ZrNbSe4 (P2/m, no. 10)
functional: the RPA on a reaction (on r2SCAN's orbitals, with some energies from r2SCAN+rVV10)
remark: from its rivals
V_avg (RPA, vs. Li, lower cutoff 0.05 V): 1.27 V

titanium(II) sulfide (P-6m2, no. 187)
functional: the RPA on a reaction (on r2SCAN's orbitals)
V_avg (RPA, vs. Li, lower cutoff 0.05 V): 0.71 V